Computed values

beta-cristobalite SiO2 in I-42d by GLLB-SC => hole effective mass mh* harmonically averaged over directions 3.111 mₑ
C20Br14N4 in P-1, #2, under 3 GPa by WC (remark: doubtful) => hole effective mass mh* harmonically averaged over directions 2.031 mₑ
Hg3PI3 in Pm, #6 by DFT (r2SCAN) => hole effective mass mh* harmonically averaged over directions 0.229 mₑ, G_VRH 5.79 GPa, isotropic Young's modulus in the Voigt–Reuss–Hill (VRH) scheme 15.72 GPa, Voigt-Reuss-Hill Poisson ratio ν_VRH 0.357, polycrystalline P-wave velocity 1.990 km s⁻¹
β-V2O5, under biaxial strain of +1% in the (001) plane by vdW-DF-C09 => hole effective mass mh* harmonically averaged over directions 2.236 mₑ
Sr2HfTiO6 in I4/m, #87, applied [001]–[110] shear of +1.5% by hybrid DFT (HSE06) (remark: doubtful) => hole effective mass mh* harmonically averaged over directions 1.644 mₑ
CsNa2Cl3 in P-3m1, #164 by DFT (PBEsol) => hole effective mass mh* harmonically averaged over directions 1.253 mₑ, G_VRH 10.96 GPa, isotropic Young's modulus in the Voigt–Reuss–Hill (VRH) scheme 27.97 GPa, c11 31.25 GPa, c12 12.80 GPa
Zn3CdGa2N2O4 in P1, +1.5% uniaxial strain along [100] by GLLB-SC => hole effective mass mh* harmonically averaged over directions 0.631 mₑ
Rb3TcO4 in I-42m, #121, -1% [100] uniaxial strain by DFT (r2SCAN) (remark: doubtful) => hole effective mass mh* harmonically averaged over directions 5.878 mₑ
Bi2SbGaS6 in R3m, #160, under 1.5 GPa by rVV10 => hole effective mass mh* harmonically averaged over directions 0.535 mₑ
Sr2CN2H2 in P-3m1, #164 by rMGGAC => hole effective mass mh* harmonically averaged over directions 1.389 mₑ
Pb3STe2 in Immm, #71 by DFT (PBEsol) => hole effective mass mh* harmonically averaged over directions 0.113 mₑ
Mg3LuAl2N3O3 in C2/m by DFT (r2SCAN) (remark: doubtful) => hole effective mass mh* harmonically averaged over directions 0.473 mₑ
C6Cl8O4 in P-1, at 3 GPa by r²SCAN+D4 (remark: doubtful) => hole effective mass mh* harmonically averaged over directions 3.508 mₑ
NaFeAlH6 in P312, #149, under biaxial strain of -0.75% in the (0001) plane by TASK (remark: doubtful) => hole effective mass mh* harmonically averaged over directions 6.689 mₑ
Rb3NbO4 in I-42m, #121, under biaxial strain of +3% in the (100) plane by DFT (PBEsol) (remark: doubtful) => hole effective mass mh* harmonically averaged over directions 3.510 mₑ
NaZnSeH in R-3m, #166 by DFT (r2SCAN) => hole effective mass mh* harmonically averaged over directions 0.634 mₑ